crystal & space group & functional & remark & result \\
\hline
LuYO3 & #194 & DFT-r2SCAN & - & elongation of the equilibrium shape 1.43; flatness of the equilibrium shape 1; share of the equilibrium shape on its main form of face 53 %; mean surface energy of the equilibrium shape 1.27 J/m²; formation energy of a 5 nm particle -3.640 eV per atom; sphericity of the equilibrium shape 0.923 \\
Y8ZrN6 & #148 & r²SCAN+rVV10 & - & elongation of the equilibrium shape 1; flatness of the equilibrium shape 1.138; mean surface energy of the equilibrium shape 1.33 J/m²; formation energy of a 5 nm particle -1.380 eV per atom \\
NiAgSn2 & #164 & r²SCAN+rVV10 & with most of the surface rearranged & elongation of the equilibrium shape 1; flatness of the equilibrium shape 1.038; share of the equilibrium shape on its main form of face 57 %; mean surface energy of the equilibrium shape 1.08 J/m²; formation energy of a 5 nm particle 0.078 eV per atom; sphericity of the equilibrium shape 0.95 \\
Hf3Zn3N & #227 & r²SCAN+rVV10 & - & elongation of the equilibrium shape 1; flatness of the equilibrium shape 1; mean surface energy of the equilibrium shape 2.273 J/m²; formation energy of a 5 nm particle -0.566 eV per atom; sphericity of the equilibrium shape 0.98 \\
FeCo2B & Pnma & DFT-r2SCAN & - & elongation of the equilibrium shape 1.01; flatness of the equilibrium shape 1.04; share of the equilibrium shape on its main form of face 20 %; mean surface energy of the equilibrium shape 2.66 J/m²; formation energy of a 5 nm particle 0.017 eV per atom; sphericity of the equilibrium shape 0.97 \\
Sc7SbSe5 & Cmcm & r²SCAN+rVV10 & - & elongation of the equilibrium shape 1.18; flatness of the equilibrium shape 1.014; mean surface energy of the equilibrium shape 0.88 J/m²; formation energy of a 5 nm particle -1.451 eV per atom; sphericity of the equilibrium shape 0.88 \\
Zr3Ge2 & P4/mbm & r²SCAN+rVV10 & - & elongation of the equilibrium shape 1; flatness of the equilibrium shape 1; share of the equilibrium shape on its main form of face 42 %; mean surface energy of the equilibrium shape 2.08 J/m²; formation energy of a 5 nm particle -0.609 eV per atom; sphericity of the equilibrium shape 0.96 \\
RbNdS2 & #166 & DFT-r2SCAN & - & elongation of the equilibrium shape 1; flatness of the equilibrium shape 1.01; share of the equilibrium shape on its main form of face 86.4 %; mean surface energy of the equilibrium shape 0.40 J/m²; sphericity of the equilibrium shape 0.84 \\
ScHf & P-6m2 & DFT-r2SCAN & - & elongation of the equilibrium shape 1.04; flatness of the equilibrium shape 1; mean surface energy of the equilibrium shape 1.62 J/m²; formation energy of a 5 nm particle 0.326 eV per atom; sphericity of the equilibrium shape 0.96 \\
AgHg2InSe4 & #8 & r²SCAN+rVV10 & - & elongation of the equilibrium shape 1.35; flatness of the equilibrium shape 1.04; share of the equilibrium shape on its main form of face 22 %; mean surface energy of the equilibrium shape 0.357 J/m²; formation energy of a 5 nm particle -0.266 eV per atom; sphericity of the equilibrium shape 0.94 \\
C49 HfSi2 & Cmcm & DFT-r2SCAN & - & elongation of the equilibrium shape 1.02; flatness of the equilibrium shape 1.19; share of the equilibrium shape on its main form of face 28 %; mean surface energy of the equilibrium shape 1.575 J/m²; formation energy of a 5 nm particle -0.360 eV per atom; sphericity of the equilibrium shape 0.95 \\
Ca6Zn23 & #225 & r²SCAN+rVV10 & - & elongation of the equilibrium shape 1; flatness of the equilibrium shape 1; share of the equilibrium shape on its main form of face 36 %; mean surface energy of the equilibrium shape 1.155 J/m²; formation energy of a 5 nm particle -0.095 eV per atom; sphericity of the equilibrium shape 0.98 \\